Simulation summary

1. SnGe3Si2N8 [Pm], -1.5% uniaxial strain along [100]: PBEsol E(ε) − E(0) 1.573 meV/atom, uniaxial normal stress (compression negative) -2.584 GPa
2. Hf₃Co₄Ni₂Si₆ [F222], under biaxial strain of +1% in the (001) plane: SevenNet-0 (machine-learned potential) E(ε) − E(0) 2.137 meV/atom, mean in-plane stress σ_∥ (positive = tensile) 2.539 GPa
3. InGaAl₂N₄ [Pm], under biaxial strain of +2% in the (001) plane: PET-OMat-S (machine-learned potential) E(ε) − E(0) 9.560 meV/atom, mean in-plane stress σ_∥ (positive = tensile) 6.173 GPa
4. IrCo₂ [P3m1], ε = +1% along [11̄00], all other strain components zero: MACE-MPA-0 (machine-learned potential) E(ε) − E(0) 1.865 meV/atom, uniaxial normal stress (compression negative) 4.732 GPa
5. CsRbI₈ [Pc], under biaxial strain of -1% in the (001) plane: PBE E(ε) − E(0) 0.295 meV/atom, mean in-plane stress σ_∥ (positive = tensile) -0.082 GPa
6. In7N2P3As2 [Cm], -1.5% biaxial strain in the (010) plane: MACE-MPA-0+D3(BJ) (machine-learned potential) E(ε) − E(0) 4.154 meV/atom, mean in-plane stress σ_∥ (positive = tensile) -1.925 GPa
7. GaAs, under biaxial strain of +2% in the (110) plane: PBE (remark: doubtful: it includes the strain energy of another functional's geometry) E(ε) − E(0) -4.060 meV/atom
8. wurtzite CdSe, +2.4% (0001) biaxial strain, out-of-plane dimension fixed: PET-OMAD-S (machine-learned potential) E(ε) − E(0) 11.06 meV/atom, mean in-plane stress σ_∥ (positive = tensile) 2.486 GPa
9. AgAu₃Cu₂Sn₂ [Pm], under biaxial strain of -3% in the (001) plane: PET-MAD-S 1.6 (machine-learned potential) E(ε) − E(0) 10.34 meV/atom, mean in-plane stress σ_∥ (positive = tensile) -3.002 GPa
10. PX-phase PbTiO₃, under biaxial strain of -1% in the (110) plane: SevenNet-0 (machine-learned potential) E(ε) − E(0) 1.273 meV/atom, mean in-plane stress σ_∥ (positive = tensile) -1.355 GPa
11. InBP₂ [R3m], under biaxial strain of -1.5% in the (101̄0) plane: PET-OMat-S (machine-learned potential) E(ε) − E(0) 4.809 meV/atom, mean in-plane stress σ_∥ (positive = tensile) -2.822 GPa
12. Sn₆SSe₂Te₃ [C2/m], under biaxial strain of -1% in the (001) plane: LDA E(ε) − E(0) 1.418 meV/atom, mean in-plane stress σ_∥ (positive = tensile) -0.831 GPa
13. SiGe₃ [P4̄m2], under biaxial strain of +1.2% in the (001) plane: PBE E(ε) − E(0) 2.536 meV/atom, mean in-plane stress σ_∥ (positive = tensile) 1.467 GPa
14. InGaAlN₃ [Cc], +2.4% (100) biaxial strain, out-of-plane dimension fixed: PBEsol E(ε) − E(0) 16.07 meV/atom, mean in-plane stress σ_∥ (positive = tensile) 8.866 GPa
15. GeBi₄Te₇ [P3̄m1], +3.6% strain applied along the [112̄0] axis: rev-vdW-DF2 E(ε) − E(0) 6.278 meV/atom, uniaxial normal stress (compression negative) 1.684 GPa
16. ZrSnSe₄ [Imma], under biaxial strain of -1% in the (100) plane: MACE-MPA-0 (machine-learned potential) E(ε) − E(0) 1.020 meV/atom, mean in-plane stress σ_∥ (positive = tensile) -0.593 GPa
17. ZrMoN₂ [C2/m], +1.6% (001) biaxial strain, out-of-plane dimension fixed: PET-MAD-S 1.6 (machine-learned potential) E(ε) − E(0) 9.003 meV/atom, mean in-plane stress σ_∥ (positive = tensile) 7.690 GPa
18. In2SeS, sheet, +4% uniaxial strain in its plane, at right angles to a shortest lattice vector: r2SCAN E(ε) − E(0) 9.094 meV/atom, uniaxial stress (tension positive) 2.127 N/m
19. Ge3Si5 [P3m1], -1.5% biaxial strain in the (0001) plane: Tersoff (force field) E(ε) − E(0) 6.061 meV/atom, mean in-plane stress σ_∥ (positive = tensile) -3.171 GPa
20. In₂GaAlAs₄ [Pmm2], under +3.6% shear between [100] and [001]: CHGNet 0.3.0 (machine-learned potential) E(ε) − E(0) 0.801 meV/atom, stress in shear 0.314 GPa
21. SnGe₂SiO₈ [Cmmm], -0.5% strain applied along the [100] axis: rigid-ion Morse (force field) E(ε) − E(0) 0.331 meV/atom, uniaxial normal stress (compression negative) -2.185 GPa
22. Hf₃ZrO₈ [P4̄2m], -1% strain applied along the [001] axis: PBEsol E(ε) − E(0) 1.070 meV/atom, uniaxial normal stress (compression negative) -3.193 GPa
23. MgZnO₂ [P4/mmm], under biaxial strain of +2% in the (001) plane: rigid-ion Morse (force field) E(ε) − E(0) 7.053 meV/atom, mean in-plane stress σ_∥ (positive = tensile) 5.755 GPa
24. ZrNBr, 2D slab, -1% in-plane biaxial strain: SevenNet-l3i5+D3(BJ) (machine-learned potential) E(ε) − E(0) 2.364 meV/atom, mean in-plane stress (σ_xx + σ_yy)/2 (negative in compression) -1.535 N/m